amorphous oxide of In and Ga in the atomic ratio 1:2, O atom (bonded to 2 In and 1 Ga; 3.91 Å from the defect) at interstitial H (charge +1; as a hydroxyl; nearest metals Ga at 2.2 Å, Ga at 2.4 Å, Ga at 2.5 Å, In at 2.9 Å and Ga at 3.3 Å) by r2SCAN meta-GGA (remark: not checked against measurements; a learned potential made the glass; without the cell's charged background, about 0.2 eV higher per unit of positive charge; with the core hole its sign may differ) -> initial-state O 1s core-level shift (CLS) from the mean O binding energy in the defect-free film 0.55 eV, initial-state oxygen 1s core-electron binding energy minus that of the same atom without the defect 0.31 eV
amorphous mixed oxide of indium, gallium and zinc in the atomic proportions 3:2:1, O atom (bonded to 3 In; 3.19 Å from the defect) at interstitial H (charge -1; as H on metal; nearest metals Zn at 1.7 Å, In at 2.0 Å, Ga at 3.0 Å, In at 3.3 Å and Zn at 3.4 Å) by r2SCAN meta-GGA (remark: not checked against measurements; a learned potential made the glass; usually not the lowest form at this charge; includes a lasting rearrangement of the glass; without the cell's charged background, about 0.2 eV higher per unit of positive charge; with the core hole its sign may differ) -> initial-state O 1s core-level shift (CLS) from the mean O binding energy in the defect-free film -0.18 eV, initial-state oxygen 1s core-electron binding energy minus that of the same atom without the defect -0.03 eV
amorphous mixed oxide of indium, gallium and zinc in the atomic proportions 10:1:1, O atom (bonded to 3 In and 1 Zn; 2.86 Å from the defect) at an O vacancy (charge +2; the missing O was bonded to 4 In; nearest metals In at 2.1 Å, In at 2.4 Å, In at 2.4 Å, In at 2.7 Å and In at 3.6 Å) by r2SCAN meta-GGA (remark: not checked against measurements; a learned potential made the glass; without the cell's charged background, about 0.2 eV higher per unit of positive charge; with the core hole its sign may differ) -> initial-state O 1s core-level shift (CLS) from the mean O binding energy in the defect-free film -0.09 eV, initial-state oxygen 1s core-electron binding energy minus that of the same atom without the defect 0.31 eV
amorphous In-Zn oxide (In:Zn = 1:5), O atom (bonded to 1 In and 3 Zn; 3.74 Å from the defect) at interstitial H (charge +1; as a hydroxyl; nearest metals Zn at 2.4 Å, Zn at 2.4 Å, Zn at 2.5 Å, In at 2.7 Å and Zn at 2.7 Å) by r2SCAN meta-GGA (remark: not checked against measurements; a learned potential made the glass; without the cell's charged background, about 0.2 eV higher per unit of positive charge; with the core hole its sign may differ) -> initial-state O 1s core-level shift (CLS) from the mean O binding energy in the defect-free film 0.01 eV, initial-state oxygen 1s core-electron binding energy minus that of the same atom without the defect -0.06 eV
amorphous mixed oxide of indium, gallium and zinc in the atomic proportions 4:1:1, O atom (bonded to 3 In and 1 Ga; 2.27 Å from the defect) at an O vacancy (charge +2; the missing O was bonded to 2 In and 1 Ga; nearest metals In at 2.0 Å, Ga at 2.1 Å, In at 2.7 Å, Zn at 3.1 Å and Ga at 3.1 Å) by r2SCAN meta-GGA (remark: not checked against measurements; a learned potential made the glass; without the cell's charged background, about 0.2 eV higher per unit of positive charge; with the core hole its sign may differ) -> initial-state O 1s core-level shift (CLS) from the mean O binding energy in the defect-free film 0.43 eV, initial-state oxygen 1s core-electron binding energy minus that of the same atom without the defect 0.33 eV
amorphous mixed oxide of indium, gallium and zinc in the atomic proportions 1:4:1, O atom (bonded to 1 In, 1 Ga and 1 Zn; 3.35 Å from the defect) at an O vacancy holding two H (charge 0; as two H on metals; the missing O was bonded to 1 In, 1 Ga and 2 Zn; nearest metals Zn at 1.9 Å, Zn at 2.0 Å, In at 2.2 Å, Ga at 2.3 Å and Ga at 3.6 Å) by r2SCAN meta-GGA (remark: not checked against measurements; a learned potential made the glass; includes a lasting rearrangement of the glass; with the core hole its sign may differ) -> initial-state O 1s core-level shift (CLS) from the mean O binding energy in the defect-free film -0.21 eV, initial-state oxygen 1s core-electron binding energy minus that of the same atom without the defect 0.18 eV
amorphous oxide of Ga and Zn in the atomic ratio 5:1, O atom (bonded to 2 Ga and 1 Zn; 3.13 Å from the defect) at an O vacancy (charge +2; the missing O was bonded to 3 Ga and 1 Zn; nearest metals Zn at 2.3 Å, Ga at 2.4 Å, Ga at 2.5 Å, Ga at 2.6 Å and Ga at 3.2 Å) by r2SCAN meta-GGA (remark: not checked against measurements; a learned potential made the glass; includes a lasting rearrangement of the glass; without the cell's charged background, about 0.2 eV higher per unit of positive charge; with the core hole its sign may differ) -> initial-state O 1s core-level shift (CLS) from the mean O binding energy in the defect-free film 0.19 eV, initial-state oxygen 1s core-electron binding energy minus that of the same atom without the defect 0.29 eV
amorphous In-Zn oxide (In:Zn = 1:2), O atom (neighbours Zn at 2.00 Å (which has 3 O), Zn at 2.02 Å (4 O), In at 2.11 Å (4 O), In at 2.31 Å (6 O); 2.66 Å from the defect) at an O vacancy (charge 0; the missing O was bonded to 2 In and 2 Zn; nearest metals In at 1.8 Å, Zn at 1.8 Å, Zn at 2.5 Å, In at 2.7 Å and Zn at 3.1 Å) by r2SCAN meta-GGA (remark: not checked against measurements; a learned potential made the glass; with the core hole its sign may differ) -> initial-state O 1s core-level shift (CLS) from the mean O binding energy in the defect-free film 0.62 eV, initial-state oxygen 1s core-electron binding energy minus that of the same atom without the defect 0.30 eV
amorphous oxide of Ga and Zn in the atomic ratio 2:1, O atom (bonded to 2 Ga and 1 Zn; 2.53 Å from the defect) at interstitial H (charge +1; as a hydroxyl; nearest metals Zn at 2.3 Å, Ga at 2.4 Å, Zn at 2.8 Å, Ga at 3.0 Å and Ga at 3.1 Å) by r2SCAN meta-GGA (remark: not checked against measurements; a learned potential made the glass; without the cell's charged background, about 0.2 eV higher per unit of positive charge; with the core hole its sign may differ) -> initial-state O 1s core-level shift (CLS) from the mean O binding energy in the defect-free film -0.14 eV, initial-state oxygen 1s core-electron binding energy minus that of the same atom without the defect 0.02 eV
amorphous oxide of Ga and Zn in the atomic ratio 1:2, O atom (of a hydroxyl; neighbours Ga at 1.92 Å (which has 4 O), Zn at 2.03 Å (4 O), Zn at 2.25 Å (5 O); H at 0.982 Å; 0.98 Å from the defect) at an O vacancy holding two H (charge +2; as one H on metal and a hydroxyl; the missing O was bonded to 4 Zn; nearest metals Zn at 1.8 Å, Zn at 1.9 Å, Zn at 2.1 Å, Zn at 2.4 Å and Zn at 3.4 Å) by r2SCAN meta-GGA (remark: not checked against measurements; a learned potential made the glass; without the cell's charged background, about 0.2 eV higher per unit of positive charge; with the core hole its sign may differ) -> initial-state O 1s core-level shift (CLS) from the mean O binding energy in the defect-free film 0.56 eV, initial-state oxygen 1s core-electron binding energy minus that of the same atom without the defect 1.09 eV
low-density a-InGaZnO4 (ρ = 5.24 g/cm³), O atom (bonded to 2 In and 2 Zn; 3.98 Å from the defect) at an O vacancy with one H 3.1 Å away (charge -1; as H on metal; the missing O was bonded to 1 In, 2 Ga and 1 Zn; the metals nearest to the vacant site are Zn at 1.6 Å, In at 2.0 Å, Ga at 2.3 Å, In at 3.2 Å and Ga at 3.4 Å) by r2SCAN meta-GGA (remark: not checked against measurements; a learned potential made the glass; it may ionize in a larger cell; metals trap two of the electrons, and in HSE06 such forms are almost never as stable as charge +1; without the cell's charged background, about 0.2 eV higher per unit of positive charge; with the core hole its sign may differ) -> initial-state O 1s core-level shift (CLS) from the mean O binding energy in the defect-free film -0.35 eV, initial-state oxygen 1s core-electron binding energy minus that of the same atom without the defect -0.46 eV
amorphous mixed oxide of indium, gallium and zinc in the atomic proportions 2:1:3, O atom (bonded to 4 Zn; 3.82 Å from the defect) at interstitial H (charge +1; as a hydroxyl; nearest metals In at 2.5 Å, In at 2.7 Å, In at 2.8 Å, Zn at 2.9 Å and Zn at 3.1 Å) by r2SCAN meta-GGA (remark: not checked against measurements; a learned potential made the glass; without the cell's charged background, about 0.2 eV higher per unit of positive charge; with the core hole its sign may differ) -> initial-state O 1s core-level shift (CLS) from the mean O binding energy in the defect-free film 0.36 eV, initial-state oxygen 1s core-electron binding energy minus that of the same atom without the defect -0.01 eV
amorphous mixed oxide of indium, gallium and zinc in the atomic proportions 1:3:2, O atom (neighbours Ga at 1.84 Å (which has 4 O), Ga at 1.90 Å (5 O), In at 2.11 Å (5 O); 2.9 Å from the defect) at an O vacancy (charge +2; the missing O was bonded to 2 Ga and 1 Zn; nearest metals Ga at 1.9 Å, Zn at 2.6 Å, Ga at 2.6 Å, Ga at 3.3 Å and Zn at 3.4 Å) by r2SCAN meta-GGA (remark: not checked against measurements; a learned potential made the glass; without the cell's charged background, about 0.2 eV higher per unit of positive charge; with the core hole its sign may differ) -> initial-state O 1s core-level shift (CLS) from the mean O binding energy in the defect-free film 0.10 eV, initial-state oxygen 1s core-electron binding energy minus that of the same atom without the defect -0.42 eV
amorphous In-Ga oxide (In:Ga = 1:5), O atom (bonded to 1 In and 2 Ga; 3.06 Å from the defect) at an O vacancy (charge +2; the missing O was bonded to 1 In and 2 Ga; nearest metals Ga at 2.2 Å, In at 2.3 Å, Ga at 2.7 Å, Ga at 2.9 Å and Ga at 3.3 Å) by r2SCAN meta-GGA (remark: not checked against measurements; a learned potential made the glass; without the cell's charged background, about 0.2 eV higher per unit of positive charge; with the core hole its sign may differ) -> initial-state O 1s core-level shift (CLS) from the mean O binding energy in the defect-free film 0.79 eV, initial-state oxygen 1s core-electron binding energy minus that of the same atom without the defect 0.43 eV
amorphous oxide of Ga and Zn in the atomic ratio 1:1, O atom (bonded to 1 Ga and 2 Zn; 2.42 Å from the defect) at an O vacancy (charge +2; the missing O was bonded to 2 Ga and 1 Zn; nearest metals Zn at 1.8 Å, Ga at 2.0 Å, Ga at 2.4 Å, Ga at 3.0 Å and Zn at 3.2 Å) by r2SCAN meta-GGA (remark: not checked against measurements; a learned potential made the glass; without the cell's charged background, about 0.2 eV higher per unit of positive charge; with the core hole its sign may differ) -> initial-state O 1s core-level shift (CLS) from the mean O binding energy in the defect-free film 0.01 eV, initial-state oxygen 1s core-electron binding energy minus that of the same atom without the defect 0.41 eV
amorphous In-Ga-Zn oxide (In:Ga:Zn = 1:2:1), O atom (bonded to 2 Ga and 1 Zn; to 2 Ga and 2 Zn without the defect; 2.98 Å from the defect) at interstitial H (charge -1; as H on metal; nearest metals Zn at 1.6 Å, Zn at 1.8 Å, Zn at 2.9 Å, In at 3.3 Å and Ga at 3.5 Å) by r2SCAN meta-GGA (remark: not checked against measurements; a learned potential made the glass; usually not the lowest form at this charge; includes a lasting rearrangement of the glass; without the cell's charged background, about 0.2 eV higher per unit of positive charge; with the core hole its sign may differ) -> initial-state O 1s core-level shift (CLS) from the mean O binding energy in the defect-free film 0.29 eV, initial-state oxygen 1s core-electron binding energy minus that of the same atom without the defect -0.23 eV